{"formula": "MgBe₂Zn₂S₅", "sg": "R3m, No. 160", "case": "(10-10)-plane biaxial strain: -1%", "xc": "GAM", "mean atomic volume [Å3/atom]": 19}
{"formula": "LaYGeN₂O₂", "sg": "P3m1, No. 156", "xc": "MACE-MPA-0 (machine-learned potential)", "mean atomic volume [Å3/atom]": 17}
{"formula": "Hg3GeO4", "sg": "P1", "xc": "GGA-PBEsol", "mean atomic volume [Å3/atom]": 18}
{"formula": "U3ReO12", "sg": "Im-3m", "case": "+2.25% biaxial strain in the (110) plane", "xc": "PET-OMat-S (machine-learned potential)", "mean atomic volume [Å3/atom]": 17}